Q: What does revPBE give for KGeAsCl₂ (space group P6̄m2) (at p = 1.5 GPa)?
A: The V/N is 30.1 Å³/atom.

Task: estimate the SCAN result for vanadium platinum nickel silicide (V₂PtNiSi₂) (space group R3m).
Answer: electronic density of states near the Fermi level (within about 0.2 eV) 0.495 states/eV per atom, spin polarization ratio near the Fermi energy 96.59 % and largest atomic spin magnetic moment 1.671 μ_B

Q: What does PET-MAD-S 1.6 (machine-learned potential) give for BaZnGeSb₂ (space group P6̄m2) (remark: without LO-TO splitting)?
A: The top zone-centre optical mode is 201 1/cm.

Task: estimate the optB88-vdW result for Pt2GeSi (space group Pmn21) (+3.6% shear strain between [001] and [100]).
Answer: theoretical energy gap 0.00 eV